{"formula": "gas-phase dissociative electron attachment e⁻ + SbH2(NMe2) → SbH(NMe2) + H⁻", "xc": "B2GP-PLYP-D3(BJ)//ωB97X-D3(BJ)", "remark": "not checked against measurements", "thermochemical threshold energy at 0 K [eV]": 2.04}
{"formula": "dissociative ionization of gas-phase COCl2 by electron impact to give CCl2⁺ + O + 2e⁻", "xc": "r2SCAN-D4//ωB97X-D3(BJ)", "remark": "not checked against measurements", "thermochemical threshold energy at 0 K [eV]": 16.22}
{"formula": "gas-phase reaction AlH2(NMe2) → AlH(NMe2) + H", "xc": "a collision-limit estimate on ωB97M-V//PBE0-D3(BJ)", "remark": "not checked against measurements", "log10 of an upper bound on the high-pressure rate constant in s⁻¹ (200 °C)": -23.6, "log10 of an upper bound on the high-pressure rate constant in s⁻¹ (300 °C)": -16.5, "log10 of an upper bound on the high-pressure rate constant in s⁻¹ (400 °C)": -11.6}
{"formula": "MgNiGe", "sg": "Pnma", "case": "(001)-oriented single crystal, current in the (001) plane at 90° to [010], completely diffuse boundary scattering at the surfaces", "xc": "r2SCAN + a Boltzmann size-effect model", "remark": "not checked against measurements; its bulk resistivity comes from a calculation that missed its lab check", "thin-film resistivity at 295 K (5 nm thick) [μΩ cm]": 47.4, "thin-film resistivity at 295 K (10 nm thick) [μΩ cm]": 40.2, "thin-film resistivity at 295 K (20 nm thick) [μΩ cm]": 35.8}
{"formula": "gas-phase reaction [HfF4]2 → 2 HfF4", "xc": "PBE0-D3(BJ)", "remark": "not checked against measurements", "dissociation enthalpy at 298 K [kJ/mol]": 85.4, "reaction entropy at 298 K and 1 bar [J/(mol K)]": 149}
{"formula": "O at the (10-13)[1-210] symmetric tilt grain boundary in hcp Ru", "case": "most stable site, one solute atom per 0.67 nm²", "xc": "r2SCAN", "shortest O-Ru distance from the solute [Å]": 1.95, "Bader charge of the O solute [e]": -1.01, "Voronoi volume of the O solute [Å³]": 9.3}
{"formula": "amorphous InZnO_x (In/Zn = 2/1)", "case": "O atom (bonded to 2 In and 2 Zn; to 1 In and 2 Zn without the defect; 3.06 Å from the defect) at interstitial H (charge -1; as a hydroxyl; nearest metals Zn at 2.3 Å, Zn at 2.5 Å, In at 2.7 Å, In at 2.9 Å and In at 2.9 Å)", "xc": "HSE06 on r2SCAN geometries", "remark": "such values missed their lab check; a learned potential made the glass; it may ionize in a larger cell; metals trap two of the electrons, and in HSE06 such forms are almost never as stable as charge +1; includes a lasting rearrangement of the glass", "quadrupole coupling C_Q of ¹⁷O [MHz]": -2.62}
{"formula": "gaseous AsMe2(NHMe)", "case": "name: dimethyl(methylamino)arsine", "xc": "ωB97X-D3(BJ)", "Hirshfeld charge on the As atom [e]": 0.21, "Hirshfeld charge on each methyl ligand [e]": -0.06, "Hirshfeld charge on the methylamido ligand [e]": -0.11}
{"formula": "aqueous conversion of [Hg(C3H3O4)(OH)(H2O)2] (distorted seesaw, singlet, ligand bound by 1 carboxyl O, protonated at carboxyl O) to [Hg(C3H3O4)(OH)] (linear, singlet, ligand bound by 1 carboxyl O, protonated at carboxyl O)", "case": "balanced by liquid water; ligand, in any protonation state: malonate", "xc": "LC-ωPBE-D3(BJ)/SMD//B3LYP-D4 with no outer waters", "remark": "not checked against measurements", "standard Gibbs energy change at 25 °C [kJ/mol]": -21.2}
{"formula": "amorphous In-Ga-Zn oxide (In:Ga:Zn = 1:3:2)", "case": "Ga atom (bonded to 4 O; 3.03 Å from the defect) at an O vacancy holding one H (charge +1; as H on metal; the missing O was bonded to 1 In, 1 Ga and 1 Zn; nearest metals Zn at 1.7 Å, Ga at 2.0 Å, In at 2.6 Å, Ga at 3.1 Å and Ga at 3.2 Å)", "xc": "LAK on r2SCAN geometries", "remark": "such values missed their lab check; a learned potential made the glass", "quadrupole coupling C_Q of ⁷¹Ga [MHz]": 21.3}
{"formula": "amorphous Si3N4 with 4.3 NH2 and 4.3 NH per nm²", "case": "reaction N-H* + Hf(MeCp)2Me2 → N-Hf(MeCp)2Me* + CH4 (Hf(MeCp)2Me2 = dimethylbis(methylcyclopentadienyl)hafnium) at a full inhibitor layer of acetic acid (bound by AcOH + NH2* → C2H3O2* + NH3; 4.3 per nm²), 1.16 nm² cell, gas at 10 Pa", "xc": "transition-state theory on r2SCAN+rVV10", "remark": "not checked against measurements; its edge-sharing tetrahedra may be unusually reactive; one patch of a glass that a learned potential made; the slab has a lower form; with estimated vibrations", "log10 of the prefactor of the reaction from the adsorbed state in s⁻¹ (250 °C)": 11.3, "log10 of the rate constant of the reaction from the adsorbed state in s⁻¹ (250 °C)": -12.9}
{"formula": "amorphous ZrO2 film on amorphous SiO2", "case": "Zr atom (bonded to 6 O at 1.97 to 2.82 Å; 5.2 Å into the amorphous ZrO2 from the interface) in a stack", "xc": "HSE06", "remark": "one small model of the interface", "intrinsic-atomic-orbital (IAO) charge of Zr (ground state) [e]": 1.54}
{"formula": "the gas-phase reaction InMe2(iPr-amd) → InMe2 + iPr-amd", "case": "iPr-amd: N,N'-diisopropylacetamidinato", "xc": "CCSD(T)//PBE0-D3(BJ)", "remark": "not checked against measurements", "bond dissociation enthalpy at 298 K [kJ/mol]": 370.9}
{"formula": "decomposition of adsorbed CHC to adsorbed CH and adsorbed atomic carbon on Si-terminated NiSi2(111)", "xc": "optB88-vdW//rev-vdW-DF2", "remark": "the same calculation in rev-vdW-DF2 missed its lab check; the surface itself rearranges", "activation barrier from the adsorbed reactant [eV]": 2.26}
{"formula": "clean α-MoO3(010) surface with an adsorbed Cu_3 cluster", "case": "putative global minimum, unreacted with the surface", "xc": "r2SCAN+rVV10", "remark": "this method missed its lab check; may include a change of the surface itself", "energy per atom relative to the bulk metal [eV]": 1.07, "binding energy per atom against free atoms (positive if bound) [eV]": 3.06}
{"formula": "amorphous InGaZnO4 of low density (5.24 g/cm³)", "case": "In atom (bonded to 5 O; to 6 O without the defect; 2.07 Å from the defect) at an O vacancy (charge 0; the missing O was bonded to 2 In and 2 Zn; nearest metals In at 1.7 Å, Zn at 1.9 Å, In at 2.1 Å, Zn at 2.1 Å and Ga at 3.4 Å)", "xc": "LAK on r2SCAN geometries", "remark": "such values missed their lab check, which had only other elements; a learned potential made the glass", "quadrupole coupling C_Q of ¹¹⁵In [MHz]": -196}